Relaxed structures from a DFT study of interstitial O at the coincidence interface of C54 TiSi2(001) with N-terminated TiN(111)

They can include metastable forms and reference structures, such as a clean host or a free molecule. Learned potentials proposed many of the starting structures, and made any amorphous part.

A slab (N76OSi80Ti97), relaxed in r2SCAN with the first 59 atoms held:
254
Lattice="11.873 4.1324 0 2.3153 12.3972 0 0 0 33.91" pbc="T T F"
Ti 6.746 12.921 12.448
Ti 1.578 0.713 12.522
Ti 6.043 2.951 12.542
Ti 7.681 5.336 12.515
Ti 4.798 5.538 12.549
Ti 12.162 7.48 12.549
Ti 9.275 7.725 12.517
Ti 6.421 7.929 12.505
Ti 3.5 8.15 12.505
Ti 7.993 10.312 12.549
Ti 5.175 10.5 12.481
Ti 3.167 3.127 12.57
Ti 10.599 5.1 12.567
Ti 1.856 5.755 12.616
Ti 10.864 10.109 12.579
Ti 2.295 10.737 12.608
Ti 12.488 12.507 12.615
Ti 9.603 12.75 12.583
Ti 11.27 15.127 12.567
N 4.554 2.164 13.589
N 1.678 2.338 13.645
N 10.671 6.753 13.614
N 7.794 7.007 13.595
N 2.052 7.411 13.627
N 6.182 4.607 13.705
N 6.521 9.55 13.667
N 10.901 11.841 13.749
N 5.36 12.186 13.702
N 9.073 4.479 13.825
N 9.327 9.389 13.814
N 3.772 9.729 13.78
N 8.017 12.063 13.768
N 2.46 12.357 13.805
N 9.78 14.42 13.758
N 12.162 9.112 13.855
N 12.675 14.261 13.866
N 3.288 4.793 14.218
N 4.884 7.175 14.187
Si 6.691 12.444 15.05
Si 4.202 8.616 15.145
Ti 4.228 11.303 15.128
Ti 9.151 11.1 15.164
Ti 4.386 2.995 15.349
Si 9.044 5.598 15.298
Si 4.327 5.831 15.348
Ti 6.818 7.095 15.321
Ti 11.35 15.359 15.311
Si 1.913 1.937 15.376
Si 6.701 4.378 15.406
Ti 11.506 7.205 15.37
Si 9.211 8.439 15.38
Si 6.61 9.917 15.395
Si 11.436 12.152 15.444
Si 13.279 13.705 15.445
Si 9.079 14.273 15.39
Si 11.72 4.642 15.452
Ti 1.909 7.104 15.523
Si 11.635 9.757 15.483
Si 2.072 4.324 15.581
N 0.057 0.026 6.52
N 4.558 2.206 6.512
N 1.672 2.425 6.52
N 9.057 4.37 6.523
N 6.173 4.59 6.523
N 3.288 4.813 6.53
N 10.67 6.77 6.522
N 7.788 6.981 6.512
N 4.9 7.196 6.518
N 2.019 7.417 6.542
N 12.283 9.168 6.538
N 9.408 9.379 6.518
N 6.522 9.592 6.504
N 3.632 9.807 6.517
N 11.026 11.769 6.539
N 8.145 11.99 6.509
N 5.254 12.208 6.5
N 12.634 14.158 6.536
N 9.763 14.379 6.526
Ti 3.053 1.476 7.331
Ti 12.047 5.822 7.35
Ti 9.166 6.039 7.343
Ti 6.284 6.261 7.342
Ti 7.902 8.651 7.332
Ti 5.017 8.867 7.333
Ti 9.516 11.044 7.348
Ti 6.636 11.263 7.318
Ti 3.754 11.476 7.332
Ti 8.251 13.658 7.337
Ti 7.55 3.65 7.351
Ti 4.666 3.869 7.351
Ti 1.787 4.086 7.361
Ti 3.4 6.478 7.363
Ti 10.783 8.431 7.354
Ti 2.137 9.083 7.37
Ti 12.395 10.826 7.383
Ti 11.133 13.433 7.368
Ti 12.748 15.825 7.355
N 1.559 0.751 8.874
N 6.064 2.924 8.876
N 3.171 3.152 8.881
N 10.56 5.099 8.886
N 7.686 5.311 8.88
N 4.786 5.532 8.894
N 1.904 5.752 8.906
N 12.167 7.501 8.886
N 9.288 7.711 8.881
N 6.401 7.917 8.867
N 3.519 8.138 8.885
N 10.9 10.106 8.911
N 8.028 10.32 8.868
N 5.136 10.54 8.858
N 2.256 10.748 8.89
N 12.513 12.495 8.912
N 9.646 12.714 8.892
N 6.759 12.938 8.865
N 11.265 15.103 8.9
Ti 4.561 2.233 10.019
Ti 1.671 2.424 10.043
Ti 9.066 4.371 10.035
Ti 10.677 6.762 10.038
Ti 7.778 6.968 10.024
Ti 4.897 7.191 10.023
Ti 9.405 9.376 10.03
Ti 6.518 9.589 10.017
Ti 3.638 9.8 10.036
Ti 8.145 11.988 10.008
Ti 5.249 12.2 9.986
Ti 9.763 14.391 10.037
Ti 6.174 4.596 10.07
Ti 3.294 4.815 10.069
Ti 2.022 7.401 10.095
Ti 12.288 9.165 10.065
Ti 11.026 11.773 10.091
Ti 2.378 12.409 10.06
Ti 12.65 14.153 10.068
N 6.644 11.252 11.228
N 3.058 1.486 11.259
N 7.57 3.651 11.299
N 4.665 3.881 11.309
N 1.793 4.089 11.32
N 12.067 5.813 11.29
N 9.186 6.041 11.294
N 6.272 6.252 11.291
N 3.397 6.466 11.327
N 10.784 8.451 11.298
N 7.893 8.651 11.267
N 5.026 8.847 11.256
N 2.135 9.08 11.327
N 9.499 11.059 11.322
N 3.772 11.46 11.295
N 11.13 13.45 11.332
N 8.259 13.67 11.264
N 12.772 15.82 11.328
N 12.388 10.828 11.353
Ti 3.1 9.142 17.358
Ti 7.897 9.168 17.449
Si 3.081 11.872 17.439
Si 7.861 11.903 17.431
Ti 5.547 13.334 17.419
Ti 10.287 5.046 17.452
Ti 5.528 5.073 17.51
Si 3.232 6.404 17.526
Si 5.506 7.81 17.477
Si 10.283 10.532 17.529
Si 5.53 10.671 17.474
Ti 10.244 13.298 17.458
Si 12.649 14.78 17.5
Si 5.587 2.34 17.598
Si 0.863 2.352 17.603
Si 3.188 3.64 17.591
Si 7.851 3.648 17.558
Si 7.99 6.456 17.557
Si 10.259 7.747 17.57
Ti 12.717 9.173 17.66
Si 12.581 11.836 17.683
Si 3.2 10.556 19.52
Ti 0.829 0.858 19.622
Si 10.196 3.681 19.62
Si 3.196 7.773 19.583
Si 7.892 7.779 19.641
Ti 5.548 9.193 19.593
Si 7.915 10.596 19.629
Ti 12.606 13.356 19.632
Si 0.835 3.585 19.74
Si 5.454 3.635 19.724
Ti 3.196 5.049 19.662
Ti 7.886 5.06 19.716
Si 10.346 6.424 19.654
Si 5.542 6.512 19.676
Ti 10.303 9.172 19.665
Si 5.483 11.913 19.656
Si 10.231 11.899 19.656
Ti 7.862 13.295 19.672
Si 10.23 14.722 19.682
Si 3.222 2.275 19.75
Si 12.747 10.588 19.769
Si 2.12 8.642 21.558
Si 11.434 5.501 21.708
Si 11.569 8.599 21.717
Si 4.304 9.955 21.657
Ti 13.793 15.341 21.669
Si 9.139 4.407 21.822
Si 2.021 5.461 21.826
Si 6.629 5.854 21.825
Ti 9.135 7.133 21.801
Si 6.82 8.537 21.761
Si 9.092 9.856 21.782
Si 4.277 12.503 21.799
Si 9.074 12.605 21.804
Si 11.415 14.032 21.816
Ti 6.69 3.031 21.905
Si 4.335 4.554 21.935
Ti 6.713 11.157 21.91
Ti 11.509 11.264 21.864
Si 6.573 13.742 21.851
Ti 1.953 2.847 21.998
Ti 4.314 7.206 21.976
Si 1.874 7.234 23.415
Si 11.369 7.012 23.509
Si 4.191 2.842 23.674
Si 2.109 9.813 23.749
Si 6.873 4.715 23.849
Si 5.241 9.435 23.824
Si 9.331 13.838 23.848
Si 9.304 8.619 23.905
Si 11.831 9.746 23.948
Ti 9.521 11.23 23.934
Si 9.068 5.739 23.991
Si 11.682 12.822 24.011
Ti 11.456 15.434 24.001
Si 14.029 16.346 24.015
Ti 6.881 7.351 24.07
Ti 5.416 12.655 24.128
Ti 2.788 5.021 24.246
Si 7.414 10.05 24.608
Si 1.775 2.681 24.664
Ti 3.458 8.006 25.187
Si 5.032 5.861 25.331
Si 3.805 10.588 25.435
Ti 5.969 3.195 25.547
Si 7.706 12.983 25.491
Ti 11.339 8.119 25.826
Si 1.131 0.565 25.89
Si 8.822 7.491 25.913
Ti 10.44 5.005 26
Ti 10.309 13.125 26.059
Ti 13.099 14.389 26.052
Ti 7.555 5.371 26.191
Si 10.876 10.552 26.287
Si 12.815 11.949 26.285
Si 8.639 3.159 26.622
O 5.699 4.859 26.626
Si 8.515 11.026 26.58
Si 10.031 6.811 27.684

A slab (N76OSi80Ti97), relaxed in r2SCAN with the first 59 atoms held:
254
Lattice="11.873 4.1324 0 2.3153 12.3972 0 0 0 33.91" pbc="T T F"
Ti 6.746 12.921 12.448
Ti 1.578 0.713 12.522
Ti 6.043 2.951 12.542
Ti 7.681 5.336 12.515
Ti 4.798 5.538 12.549
Ti 12.162 7.48 12.549
Ti 9.275 7.725 12.517
Ti 6.421 7.929 12.505
Ti 3.5 8.15 12.505
Ti 7.993 10.312 12.549
Ti 5.175 10.5 12.481
Ti 3.167 3.127 12.57
Ti 10.599 5.1 12.567
Ti 1.856 5.755 12.616
Ti 10.864 10.109 12.579
Ti 2.295 10.737 12.608
Ti 12.488 12.507 12.615
Ti 9.603 12.75 12.583
Ti 11.27 15.127 12.567
N 4.554 2.164 13.589
N 1.678 2.338 13.645
N 10.671 6.753 13.614
N 7.794 7.007 13.595
N 2.052 7.411 13.627
N 6.182 4.607 13.705
N 6.521 9.55 13.667
N 10.901 11.841 13.749
N 5.36 12.186 13.702
N 9.073 4.479 13.825
N 9.327 9.389 13.814
N 3.772 9.729 13.78
N 8.017 12.063 13.768
N 2.46 12.357 13.805
N 9.78 14.42 13.758
N 12.162 9.112 13.855
N 12.675 14.261 13.866
N 3.288 4.793 14.218
N 4.884 7.175 14.187
Si 6.691 12.444 15.05
Si 4.202 8.616 15.145
Ti 4.228 11.303 15.128
Ti 9.151 11.1 15.164
Ti 4.386 2.995 15.349
Si 9.044 5.598 15.298
Si 4.327 5.831 15.348
Ti 6.818 7.095 15.321
Ti 11.35 15.359 15.311
Si 1.913 1.937 15.376
Si 6.701 4.378 15.406
Ti 11.506 7.205 15.37
Si 9.211 8.439 15.38
Si 6.61 9.917 15.395
Si 11.436 12.152 15.444
Si 13.279 13.705 15.445
Si 9.079 14.273 15.39
Si 11.72 4.642 15.452
Ti 1.909 7.104 15.523
Si 11.635 9.757 15.483
Si 2.072 4.324 15.581
N 0.057 0.026 6.519
N 4.558 2.206 6.512
N 1.672 2.425 6.52
N 9.057 4.37 6.523
N 6.173 4.59 6.523
N 3.288 4.813 6.53
N 10.67 6.77 6.522
N 7.788 6.981 6.512
N 4.9 7.196 6.518
N 2.019 7.417 6.542
N 12.283 9.168 6.538
N 9.408 9.379 6.518
N 6.522 9.592 6.503
N 3.632 9.807 6.517
N 11.026 11.769 6.539
N 8.145 11.99 6.509
N 5.254 12.208 6.5
N 12.634 14.158 6.536
N 9.763 14.379 6.526
Ti 3.053 1.476 7.331
Ti 12.047 5.822 7.35
Ti 9.166 6.039 7.343
Ti 6.284 6.261 7.342
Ti 7.902 8.651 7.332
Ti 5.017 8.867 7.333
Ti 9.516 11.044 7.348
Ti 6.636 11.263 7.318
Ti 3.754 11.476 7.332
Ti 8.251 13.658 7.337
Ti 7.55 3.651 7.351
Ti 4.666 3.869 7.351
Ti 1.787 4.086 7.361
Ti 3.4 6.478 7.363
Ti 10.783 8.431 7.354
Ti 2.137 9.083 7.37
Ti 12.395 10.826 7.383
Ti 11.133 13.433 7.368
Ti 12.748 15.825 7.355
N 1.559 0.751 8.874
N 6.064 2.924 8.876
N 3.172 3.152 8.881
N 10.56 5.099 8.886
N 7.686 5.311 8.88
N 4.787 5.532 8.894
N 1.904 5.752 8.906
N 12.167 7.501 8.886
N 9.288 7.712 8.881
N 6.401 7.917 8.867
N 3.519 8.138 8.885
N 10.9 10.106 8.91
N 8.028 10.32 8.868
N 5.136 10.54 8.858
N 2.256 10.748 8.89
N 12.513 12.495 8.912
N 9.646 12.714 8.892
N 6.759 12.938 8.865
N 11.266 15.103 8.901
Ti 4.561 2.233 10.02
Ti 1.672 2.424 10.042
Ti 9.067 4.372 10.035
Ti 10.676 6.762 10.038
Ti 7.778 6.968 10.024
Ti 4.897 7.191 10.023
Ti 9.405 9.376 10.03
Ti 6.517 9.589 10.017
Ti 3.638 9.8 10.036
Ti 8.146 11.988 10.008
Ti 5.249 12.2 9.986
Ti 9.764 14.391 10.037
Ti 6.174 4.596 10.07
Ti 3.294 4.816 10.069
Ti 2.022 7.401 10.095
Ti 12.289 9.165 10.065
Ti 11.026 11.773 10.091
Ti 2.379 12.409 10.06
Ti 12.65 14.152 10.068
N 6.644 11.252 11.228
N 3.058 1.486 11.259
N 7.57 3.651 11.299
N 4.665 3.881 11.309
N 1.793 4.09 11.32
N 12.067 5.813 11.29
N 9.186 6.041 11.294
N 6.273 6.252 11.291
N 3.397 6.466 11.327
N 10.784 8.451 11.298
N 7.893 8.651 11.267
N 5.026 8.847 11.256
N 2.135 9.08 11.327
N 9.499 11.059 11.322
N 3.772 11.46 11.295
N 11.129 13.45 11.332
N 8.259 13.67 11.264
N 12.772 15.82 11.328
N 12.388 10.828 11.353
Ti 3.095 9.138 17.378
Ti 7.899 9.152 17.42
Si 3.058 11.851 17.442
Si 7.864 11.909 17.398
Ti 5.543 13.342 17.392
Ti 10.285 5.033 17.455
Ti 5.526 5.074 17.513
Si 3.233 6.417 17.544
Si 5.497 7.809 17.495
Si 10.287 10.531 17.516
Si 5.51 10.652 17.453
Ti 10.241 13.295 17.457
Si 12.645 14.761 17.524
Si 5.58 2.34 17.593
Si 0.867 2.352 17.6
Si 3.185 3.646 17.59
Si 7.849 3.64 17.56
Si 7.987 6.447 17.551
Si 10.26 7.74 17.558
Ti 12.712 9.171 17.666
Si 12.581 11.849 17.702
Si 7.968 10.561 19.526
Ti 0.797 0.856 19.614
Si 10.185 3.681 19.639
Si 10.332 6.424 19.63
Si 7.884 7.783 19.615
Ti 5.536 9.217 19.612
Ti 10.334 9.164 19.649
Si 3.192 10.545 19.569
Si 5.454 11.934 19.561
Si 10.259 11.904 19.646
Ti 7.839 13.284 19.646
Si 3.203 2.288 19.748
Si 5.445 3.632 19.722
Ti 3.183 5.046 19.674
Ti 7.879 5.056 19.71
Si 5.532 6.516 19.68
Si 3.163 7.777 19.651
Ti 12.632 13.35 19.695
Si 10.224 14.711 19.691
Si 0.836 3.572 19.754
Si 12.768 10.588 19.784
Ti 6.789 11.199 21.621
Si 11.415 5.532 21.692
Si 6.807 8.555 21.745
Si 11.562 8.595 21.741
Si 2.15 8.653 21.704
Si 9.119 9.835 21.741
Si 4.256 12.553 21.729
Ti 13.762 15.327 21.704
Si 6.634 5.829 21.817
Ti 9.11 7.112 21.764
Si 4.348 9.978 21.775
Si 9.071 12.608 21.772
Si 6.506 13.718 21.84
Si 11.384 14.02 21.838
Ti 6.669 3.018 21.915
Si 9.086 4.401 21.853
Si 4.364 4.577 21.896
Si 2.01 5.434 21.866
Ti 11.483 11.251 21.862
Ti 4.32 7.206 21.996
Ti 1.927 2.853 22.082
Si 1.776 7.153 23.513
Si 4.354 2.868 23.557
Si 11.189 7.017 23.559
Si 11.514 4.168 23.832
Si 7.088 9.903 23.842
Si 6.819 4.713 23.891
Si 9.164 8.586 23.869
Si 4.885 9.038 23.923
Si 11.593 9.805 23.942
Ti 9.286 11.216 23.915
Ti 5.296 11.876 23.905
Si 9.195 13.776 23.862
Si 8.996 5.751 23.952
Ti 6.812 7.311 23.987
Si 1.86 9.934 23.97
Si 11.491 12.73 23.977
Ti 11.387 15.424 24.056
Ti 2.829 4.851 24.272
Si 1.185 2.871 25.065
Si 5.093 5.638 25.443
Ti 3.287 7.709 25.396
Ti 6.018 3.097 25.52
Si 7.566 12.874 25.481
Si 1.213 0.476 25.57
Si 3.772 10.202 25.566
Ti 10.861 8.393 25.842
Ti 10.563 5.283 25.924
Ti 7.666 5.632 26.133
Si 8.194 8.302 26.066
Ti 10.24 13.223 26.11
Si 12.707 12.311 26.203
Ti 13.237 14.887 26.334
Si 8.523 10.802 26.427
Si 10.898 10.774 26.395
Si 8.48 3.282 26.616
O 0.106 0.044 26.838
Si 9.474 6.981 27.446

A slab (N76OSi80Ti97), relaxed in r2SCAN with the first 59 atoms held:
254
Lattice="11.873 4.1324 0 2.3153 12.3972 0 0 0 33.91" pbc="T T F"
Ti 6.746 12.921 12.448
Ti 1.578 0.713 12.522
Ti 6.043 2.951 12.542
Ti 7.681 5.336 12.515
Ti 4.798 5.538 12.549
Ti 12.162 7.48 12.549
Ti 9.275 7.725 12.517
Ti 6.421 7.929 12.505
Ti 3.5 8.15 12.505
Ti 7.993 10.312 12.549
Ti 5.175 10.5 12.481
Ti 3.167 3.127 12.57
Ti 10.599 5.1 12.567
Ti 1.856 5.755 12.616
Ti 10.864 10.109 12.579
Ti 2.295 10.737 12.608
Ti 12.488 12.507 12.615
Ti 9.603 12.75 12.583
Ti 11.27 15.127 12.567
N 4.554 2.164 13.589
N 1.678 2.338 13.645
N 10.671 6.753 13.614
N 7.794 7.007 13.595
N 2.052 7.411 13.627
N 6.182 4.607 13.705
N 6.521 9.55 13.667
N 10.901 11.841 13.749
N 5.36 12.186 13.702
N 9.073 4.479 13.825
N 9.327 9.389 13.814
N 3.772 9.729 13.78
N 8.017 12.063 13.768
N 2.46 12.357 13.805
N 9.78 14.42 13.758
N 12.162 9.112 13.855
N 12.675 14.261 13.866
N 3.288 4.793 14.218
N 4.884 7.175 14.187
Si 6.691 12.444 15.05
Si 4.202 8.616 15.145
Ti 4.228 11.303 15.128
Ti 9.151 11.1 15.164
Ti 4.386 2.995 15.349
Si 9.044 5.598 15.298
Si 4.327 5.831 15.348
Ti 6.818 7.095 15.321
Ti 11.35 15.359 15.311
Si 1.913 1.937 15.376
Si 6.701 4.378 15.406
Ti 11.506 7.205 15.37
Si 9.211 8.439 15.38
Si 6.61 9.917 15.395
Si 11.436 12.152 15.444
Si 13.279 13.705 15.445
Si 9.079 14.273 15.39
Si 11.72 4.642 15.452
Ti 1.909 7.104 15.523
Si 11.635 9.757 15.483
Si 2.072 4.324 15.581
N 0.057 0.026 6.519
N 4.558 2.206 6.512
N 1.672 2.425 6.52
N 9.057 4.37 6.523
N 6.173 4.59 6.523
N 3.288 4.813 6.53
N 10.67 6.77 6.522
N 7.788 6.981 6.512
N 4.9 7.196 6.517
N 2.019 7.417 6.542
N 12.283 9.168 6.538
N 9.408 9.379 6.518
N 6.522 9.592 6.503
N 3.632 9.807 6.517
N 11.026 11.769 6.539
N 8.145 11.99 6.509
N 5.254 12.208 6.5
N 12.634 14.158 6.536
N 9.763 14.379 6.526
Ti 3.053 1.476 7.331
Ti 12.047 5.822 7.349
Ti 9.166 6.039 7.343
Ti 6.284 6.261 7.341
Ti 7.902 8.651 7.332
Ti 5.017 8.867 7.332
Ti 9.516 11.044 7.347
Ti 6.636 11.263 7.317
Ti 3.754 11.476 7.332
Ti 8.251 13.658 7.337
Ti 7.55 3.651 7.351
Ti 4.666 3.869 7.351
Ti 1.787 4.086 7.361
Ti 3.4 6.478 7.363
Ti 10.783 8.431 7.354
Ti 2.137 9.083 7.37
Ti 12.395 10.826 7.383
Ti 11.133 13.433 7.368
Ti 12.748 15.825 7.355
N 1.559 0.751 8.874
N 6.064 2.924 8.876
N 3.172 3.153 8.881
N 10.56 5.099 8.886
N 7.686 5.311 8.88
N 4.786 5.532 8.894
N 1.904 5.752 8.906
N 12.167 7.501 8.886
N 9.288 7.712 8.881
N 6.401 7.917 8.867
N 3.519 8.138 8.885
N 10.9 10.107 8.91
N 8.028 10.32 8.868
N 5.136 10.539 8.857
N 2.256 10.748 8.89
N 12.513 12.495 8.912
N 9.646 12.714 8.891
N 6.759 12.938 8.865
N 11.266 15.103 8.901
Ti 4.56 2.232 10.02
Ti 1.671 2.424 10.043
Ti 9.067 4.371 10.035
Ti 10.676 6.762 10.037
Ti 7.778 6.968 10.024
Ti 4.897 7.191 10.023
Ti 9.405 9.376 10.03
Ti 6.517 9.588 10.016
Ti 3.638 9.8 10.036
Ti 8.146 11.988 10.008
Ti 5.249 12.2 9.986
Ti 9.763 14.391 10.037
Ti 6.175 4.595 10.07
Ti 3.294 4.816 10.069
Ti 2.022 7.402 10.095
Ti 12.288 9.165 10.065
Ti 11.026 11.773 10.091
Ti 2.378 12.409 10.059
Ti 12.65 14.152 10.068
N 6.644 11.252 11.228
N 3.058 1.486 11.259
N 7.57 3.651 11.299
N 4.665 3.881 11.309
N 1.793 4.09 11.32
N 12.067 5.813 11.29
N 9.186 6.041 11.294
N 6.272 6.252 11.291
N 3.397 6.466 11.327
N 10.784 8.451 11.298
N 7.893 8.651 11.267
N 5.026 8.847 11.256
N 2.135 9.081 11.327
N 9.499 11.059 11.322
N 3.772 11.46 11.295
N 11.129 13.45 11.332
N 8.259 13.67 11.264
N 12.772 15.82 11.328
N 12.388 10.829 11.353
Ti 3.097 9.149 17.379
Ti 7.899 9.147 17.43
Si 3.057 11.849 17.45
Si 7.867 11.899 17.393
Ti 5.55 13.338 17.376
Ti 10.287 5.037 17.474
Ti 5.53 5.079 17.514
Si 3.238 6.421 17.536
Si 5.501 7.809 17.508
Si 10.283 10.528 17.511
Si 5.51 10.636 17.454
Ti 10.246 13.3 17.458
Si 12.649 14.776 17.525
Si 0.857 2.351 17.582
Si 5.591 2.351 17.592
Si 3.193 3.658 17.576
Si 7.854 3.655 17.572
Si 7.987 6.449 17.575
Si 10.25 7.729 17.566
Ti 12.715 9.18 17.655
Si 12.586 11.854 17.692
Si 7.961 10.558 19.533
Si 5.461 11.931 19.538
Ti 0.785 0.873 19.601
Si 3.183 7.782 19.619
Ti 5.533 9.219 19.633
Ti 10.321 9.161 19.639
Si 3.181 10.557 19.611
Si 10.276 11.891 19.642
Ti 7.862 13.278 19.631
Si 3.214 2.283 19.669
Si 0.822 3.578 19.706
Si 5.465 3.641 19.733
Si 10.198 3.669 19.682
Ti 3.191 5.048 19.656
Ti 7.886 5.056 19.748
Si 10.323 6.423 19.683
Si 5.553 6.513 19.694
Si 7.875 7.782 19.66
Ti 12.621 13.355 19.67
Si 10.242 14.72 19.698
Si 12.757 10.599 19.769
Si 2.133 8.645 21.627
Ti 6.774 11.237 21.624
Si 4.293 12.554 21.648
Si 11.408 5.509 21.741
Si 11.565 8.578 21.698
Si 9.084 9.843 21.717
Si 2.002 5.433 21.826
Ti 9.107 7.098 21.845
Si 6.784 8.593 21.814
Si 4.348 9.976 21.829
Si 9.1 12.601 21.76
Si 6.522 13.759 21.751
Si 11.411 14.01 21.849
Ti 13.792 15.351 21.803
Ti 1.963 2.848 21.922
Ti 6.68 3.006 21.927
Si 9.115 4.404 21.904
Si 4.364 4.618 21.891
Si 6.635 5.833 21.873
Ti 11.502 11.22 21.885
Ti 4.326 7.232 21.959
Si 1.818 7.134 23.448
Si 4.307 2.867 23.506
Si 11.286 7.071 23.528
Si 7.028 10.037 23.843
Si 6.793 4.699 23.945
Si 9.076 8.608 23.906
Si 2.087 9.666 23.89
Ti 9.443 11.152 23.873
Si 9.209 13.707 23.865
Si 11.661 9.605 23.985
Ti 5.074 12.05 23.951
Si 11.592 12.778 24.037
Ti 11.315 15.387 24.049
Si 9.015 5.715 24.082
Ti 6.742 7.334 24.081
Si 4.796 9.244 24.117
Ti 2.891 4.916 24.226
Si 13.872 16.166 24.24
Si 1.986 2.498 24.517
Ti 3.232 7.784 25.4
Si 7.507 12.704 25.406
Ti 5.901 2.993 25.487
Si 5.093 5.618 25.508
Ti 11.986 7.814 25.828
Si 3.513 10.53 25.76
Si 1.039 0.741 25.859
Si 8.048 8.393 26.053
Ti 10.162 12.91 26.095
Ti 12.828 14.237 26.104
Ti 10.316 4.869 26.204
Ti 7.652 5.482 26.235
Si 10.842 10.231 26.198
Si 8.525 10.743 26.441
Si 12.611 11.79 26.393
Si 8.293 3.004 26.614
Si 9.85 7.326 27.098
O 9.19 5.811 27.539
